1. BiPd4Te7 (space group P3m1): optB86b-vdW formation energy per atom -0.33 eV per atom
2. Yb2MgI6 (space group P-31m): r2SCAN+rVV10 formation energy per atom -1.56 eV per atom
3. Sr2NiIrO6 (space group I4/m): r2SCAN formation energy per atom -1.93 eV per atom
4. Y2Te3 (space group C2/m): r2SCAN+rVV10 formation energy per atom -1.62 eV per atom